Simulation summary

DFT-PBE run on BaSeS (#9), arsenic dopant on a sulfur site, sublattice concentration 1/8 finished: net spin magnetization integrated over the cell = 0.999 μB, largest atomic spin magnetic moment = 0.244 μB
PBE+D3(BJ) run on MoWS₃Se (#156), neutral selenium-on-molybdenum antisite (next to 6 S), 36-site supercell finished: net spin magnetization integrated over the cell = 0.080 μB, largest atomic spin magnetic moment = 0.028 μB
DFT-PBEsol run on MoTe2, neutral Mo-on-Te antisite in a sheet, 36-atom cell finished: net spin magnetization integrated over the cell = 2 μB, largest atomic spin magnetic moment = 1.070 μB
DFT-r2SCAN run on GaP (#156), magnesium dopant on a gallium site, sublattice concentration 1/18 (remark: doubtful) finished: net spin magnetization integrated over the cell = 0.244 μB, largest atomic spin magnetic moment = 0.018 μB
DFT-PBEsol run on GeBiSbSe₄ (#160), titanium dopant on a bismuth site, sublattice concentration 1/4 finished: net spin magnetization integrated over the cell = 0.959 μB, largest atomic spin magnetic moment = 0.566 μB
r2SCAN+rVV10 run on NiGa₂S₄ (#12), neutral interstitial gallium, 28-site supercell (remark: doubtful: the moment doesn't fit the electron count, so bands are partly filled on this k-mesh) finished: net spin magnetization integrated over the cell = 1.96 μB, largest atomic spin magnetic moment = 1.199 μB
DFT-PBE run on Na₅AuO₂S (#123), lead dopant on a gold site, sublattice concentration 1/4 finished: net spin magnetization integrated over the cell = 1 μB, largest atomic spin magnetic moment = 0.117 μB
SCAN run on InGa₅N₆ (#146), neutral gallium monovacancy (site 2 of 3), 24-site supercell finished: net spin magnetization integrated over the cell = 3 μB, largest atomic spin magnetic moment = 0.554 μB
PBE+D3(BJ) run on ZnInAlS₄ (#160), tin dopant on an indium site, sublattice concentration 1/4 (remark: doubtful) finished: net spin magnetization integrated over the cell = 0.275 μB, largest atomic spin magnetic moment = 0.058 μB
DFT-PBEsol run on huntite-type LaSc₃B₄O₁₂, germanium dopant on a boron site (site 1 of 2), 25% Ge substitution finished: net spin magnetization integrated over the cell = 1 μB, largest atomic spin magnetic moment = 0.093 μB
DFT-PBE run on Nb₄Co₄Sn₃Pb (#215), bismuth dopant on a tin site, sublattice concentration 1/6 (remark: doubtful) finished: net spin magnetization integrated over the cell = 0.315 μB, largest atomic spin magnetic moment = 0.037 μB
PW91 run on NiO (#166), nitrogen dopant on an oxygen site, sublattice concentration 1/14 finished: net spin magnetization integrated over the cell = 0.978 μB, largest atomic spin magnetic moment = 1.318 μB